Computed values

* CsKScInCl6 (No. 146): r²SCAN+rVV10 (remark: doubtful) electron band mass 1.73 m_0
* HgSnS2 (No. 186): MS2 electron band mass 0.27 m_0